Calculated properties

r2SCAN meta-GGA run on orthorhombic SnCaSrN (Cmcm, No. 63) finished: unscreened plasma energy of the conduction electrons = 3.72 eV, lowest unscreened intraband plasma energy over electric-field directions = 0.54 eV, energy of the lowest-lying plasmon = 12.03 eV, interband absorption onset energy = 0.70 eV, solar absorptance of an opaque sample = 53 %, luminous transmittance T_lum for a 10 nm thin film = 41 %
r2SCAN meta-GGA run on tetragonal Sn₂AgSc (P4/mmm, No. 123) finished: unscreened plasma energy of the conduction electrons = 5.63 eV, lowest unscreened intraband plasma energy over electric-field directions = 5.40 eV, energy of the lowest-lying plasmon = 13.35 eV, plasmonic quality factor −ε1/ε2 at 633 nm = 0.34, solar absorptance of an opaque sample = 33 %, luminous transmittance T_lum for a 10 nm thin film = 20 %
r2SCAN meta-GGA run on tetragonal CuIr₂Ti (P4/mmm, No. 123) finished: unscreened plasma energy of the conduction electrons = 4.49 eV, lowest unscreened intraband plasma energy over electric-field directions = 3.24 eV, energy of the lowest-lying plasmon = 23.18 eV, solar absorptance of an opaque sample = 37 %, luminous transmittance T_lum for a 10 nm thin film = 8 %, width of the hyperbolic frequency range = 0.00 eV
r²SCAN+rVV10 run on monoclinic GeTeSe (C2/m, No. 12) finished: unscreened plasma energy of the conduction electrons = 2.66 eV, lowest unscreened intraband plasma energy over electric-field directions = 1.75 eV, energy of the lowest-lying plasmon = 1.25 eV, optical transparency window width ΔE above the plasmon = 0.00 eV, solar absorptance of an opaque sample = 67 %, luminous transmittance T_lum for a 10 nm thin film = 46 %
r2SCAN meta-GGA run on orthorhombic In₃Ni₄La₂ (Cmce, No. 64) finished: unscreened plasma energy of the conduction electrons = 2.87 eV, lowest unscreened intraband plasma energy over electric-field directions = 2.18 eV, energy of the lowest-lying plasmon = 12.59 eV, solar absorptance of an opaque sample = 44 %, luminous transmittance T_lum for a 10 nm thin film = 26 %, width of the hyperbolic frequency range = 0.00 eV
r2SCAN meta-GGA run on orthorhombic In₅Ni₂Y (Immm, No. 71) finished: unscreened plasma energy of the conduction electrons = 4.59 eV, lowest unscreened intraband plasma energy over electric-field directions = 4.15 eV, energy of the lowest-lying plasmon = 12.35 eV, plasmonic quality factor −ε1/ε2 at 633 nm = 0.08, solar absorptance of an opaque sample = 39 %, luminous transmittance T_lum for a 10 nm thin film = 19 %
r2SCAN meta-GGA run on hexagonal GaAuLa (P6̄m2, No. 187) finished: unscreened plasma energy of the conduction electrons = 2.91 eV, lowest unscreened intraband plasma energy over electric-field directions = 2.84 eV, energy of the lowest-lying plasmon = 12.35 eV, plasmonic quality factor −ε1/ε2 at 633 nm = 0.04, solar absorptance of an opaque sample = 45 %, luminous transmittance T_lum for a 10 nm thin film = 28 %
r2SCAN meta-GGA run on orthorhombic NbSb (Cmcm, No. 63) finished: unscreened plasma energy of the conduction electrons = 2.64 eV, energy of the lowest-lying plasmon = 18.67 eV, solar absorptance of an opaque sample = 46 %, luminous transmittance T_lum for a 10 nm thin film = 22 %, width of the hyperbolic frequency range = 0.00 eV, mean imaginary part of the interband dielectric function from 800 to 2500 nm = 35
r2SCAN meta-GGA run on La2Ni2ZnGa3 (Cmmm) finished: unscreened plasma energy of the conduction electrons = 3.70 eV, lowest unscreened intraband plasma energy over electric-field directions = 2.82 eV, energy of the lowest-lying plasmon = 13.16 eV, plasmonic quality factor −ε1/ε2 at 633 nm = 0.11, solar absorptance of an opaque sample = 44 %, luminous transmittance T_lum for a 10 nm thin film = 30 %
r2SCAN meta-GGA run on rhombohedral Ir₉La₂Sr (R3̄m, No. 166) finished: unscreened plasma energy of the conduction electrons = 3.03 eV, lowest unscreened intraband plasma energy over electric-field directions = 2.88 eV, plasmonic quality factor −ε1/ε2 at 633 nm = 0.18, solar absorptance of an opaque sample = 37 %, luminous transmittance T_lum for a 10 nm thin film = 16 %, width of the hyperbolic frequency range = 0.00 eV
r2SCAN meta-GGA run on La3YIn (Cmcm) finished: unscreened plasma energy of the conduction electrons = 3.20 eV, lowest unscreened intraband plasma energy over electric-field directions = 2.82 eV, energy of the lowest-lying plasmon = 10.79 eV, plasmonic quality factor −ε1/ε2 at 633 nm = 0.48, solar absorptance of an opaque sample = 33 %, luminous transmittance T_lum for a 10 nm thin film = 23 %
r2SCAN meta-GGA run on TiTaSi2As2 (P4mm) finished: unscreened plasma energy of the conduction electrons = 3.64 eV, lowest unscreened intraband plasma energy over electric-field directions = 2.07 eV, energy of the lowest-lying plasmon = 20.23 eV, solar absorptance of an opaque sample = 51 %, luminous transmittance T_lum for a 10 nm thin film = 20 %, width of the hyperbolic frequency range = 0.00 eV
r2SCAN meta-GGA run on tetragonal Rh₅NbMg₄ (P4/mmm, No. 123) finished: unscreened plasma energy of the conduction electrons = 4.00 eV, lowest unscreened intraband plasma energy over electric-field directions = 3.30 eV, energy of the lowest-lying plasmon = 14.68 eV, plasmonic quality factor −ε1/ε2 at 633 nm = 0.11, solar absorptance of an opaque sample = 39 %, luminous transmittance T_lum for a 10 nm thin film = 26 %
r2SCAN meta-GGA run on rhombohedral Ga₄IrNi₂Sr (R3̄m, No. 166) finished: unscreened plasma energy of the conduction electrons = 4.23 eV, lowest unscreened intraband plasma energy over electric-field directions = 2.01 eV, energy of the lowest-lying plasmon = 13.95 eV, plasmonic quality factor −ε1/ε2 at 633 nm = 0.25, solar absorptance of an opaque sample = 46 %, luminous transmittance T_lum for a 10 nm thin film = 34 %
r2SCAN meta-GGA run on monoclinic Sn₂Pd₃Ca₂ (C2/m, No. 12) finished: unscreened plasma energy of the conduction electrons = 3.79 eV, lowest unscreened intraband plasma energy over electric-field directions = 2.83 eV, energy of the lowest-lying plasmon = 11.92 eV, plasmonic quality factor −ε1/ε2 at 633 nm = 0.40, solar absorptance of an opaque sample = 41 %, luminous transmittance T_lum for a 10 nm thin film = 36 %
r2SCAN meta-GGA run on MoMnGe (I4/mmm) finished: unscreened plasma energy of the conduction electrons = 2.68 eV, lowest unscreened intraband plasma energy over electric-field directions = 1.47 eV, energy of the lowest-lying plasmon = 19.97 eV, solar absorptance of an opaque sample = 45 %, luminous transmittance T_lum for a 10 nm thin film = 24 %, width of the hyperbolic frequency range = 0.00 eV
r2SCAN meta-GGA run on orthorhombic CuPt₂Mg₃ (Cmmm, No. 65) finished: unscreened plasma energy of the conduction electrons = 6.97 eV, lowest unscreened intraband plasma energy over electric-field directions = 6.90 eV, energy of the lowest-lying plasmon = 14.66 eV, plasmonic quality factor −ε1/ε2 at 633 nm = 1.2, solar absorptance of an opaque sample = 22 %, luminous transmittance T_lum for a 10 nm thin film = 31 %
r2SCAN meta-GGA run on monoclinic In₅Au₄Ca (C2/m, No. 12) finished: unscreened plasma energy of the conduction electrons = 5.36 eV, lowest unscreened intraband plasma energy over electric-field directions = 4.88 eV, energy of the lowest-lying plasmon = 10.75 eV, plasmonic quality factor −ε1/ε2 at 633 nm = 0.85, solar absorptance of an opaque sample = 24 %, luminous transmittance T_lum for a 10 nm thin film = 19 %
r2SCAN meta-GGA run on orthorhombic BiSn₂Pd₈ (Immm, No. 71) finished: unscreened plasma energy of the conduction electrons = 4.20 eV, lowest unscreened intraband plasma energy over electric-field directions = 3.65 eV, plasmonic quality factor −ε1/ε2 at 633 nm = 0.43, solar absorptance of an opaque sample = 36 %, luminous transmittance T_lum for a 10 nm thin film = 27 %, width of the hyperbolic frequency range = 0.00 eV
r2SCAN meta-GGA run on ZrNb2W (P4/mmm) finished: unscreened plasma energy of the conduction electrons = 6.29 eV, lowest unscreened intraband plasma energy over electric-field directions = 5.30 eV, energy of the lowest-lying plasmon = 13.41 eV, plasmonic quality factor −ε1/ε2 at 633 nm = 0.21, solar absorptance of an opaque sample = 34 %, luminous transmittance T_lum for a 10 nm thin film = 19 %
r2SCAN meta-GGA run on Sc6In2O (Fm-3m) finished: unscreened plasma energy of the conduction electrons = 2.08 eV, energy of the lowest-lying plasmon = 12.92 eV, solar absorptance of an opaque sample = 49 %, luminous transmittance T_lum for a 10 nm thin film = 29 %, mean imaginary part of the interband dielectric function from 800 to 2500 nm = 27
r2SCAN meta-GGA run on tetragonal Ni₄TiSc₃ (P4/mmm, No. 123) finished: unscreened plasma energy of the conduction electrons = 4.84 eV, lowest unscreened intraband plasma energy over electric-field directions = 3.00 eV, energy of the lowest-lying plasmon = 14.28 eV, solar absorptance of an opaque sample = 42 %, luminous transmittance T_lum for a 10 nm thin film = 43 %, width of the hyperbolic frequency range = 0.00 eV
r2SCAN meta-GGA run on hexagonal Al₁₂Co₄Y₃ (P6₃/mmc, No. 194) finished: unscreened plasma energy of the conduction electrons = 2.03 eV, lowest unscreened intraband plasma energy over electric-field directions = 1.91 eV, energy of the lowest-lying plasmon = 16.39 eV, solar absorptance of an opaque sample = 46 %, luminous transmittance T_lum for a 10 nm thin film = 19 %, width of the hyperbolic frequency range = 0.00 eV
r2SCAN meta-GGA run on monoclinic Mo₄VTi (C2/m, No. 12) finished: unscreened plasma energy of the conduction electrons = 6.54 eV, lowest unscreened intraband plasma energy over electric-field directions = 5.49 eV, energy of the lowest-lying plasmon = 11.19 eV, plasmonic quality factor −ε1/ε2 at 633 nm = 0.02, solar absorptance of an opaque sample = 34 %, luminous transmittance T_lum for a 10 nm thin film = 14 %